Calculations on a bilayer of GaSe-type Ga2SeTe (Se-Ga-Ga-Te from the bottom) on ZrSe2 in AbC BccB stacking (stacking sequence read from the bottom up, capital letters denote anions, lattice-matched by strain) with HSE06-D3(BJ) on r2SCAN+rVV10 geometries (remark: not checked against measurements; sensitive to the layer spacing, which this method didn't relax) yield an energy relative to AbC AbbA stacking of 30.48 meV per unit cell.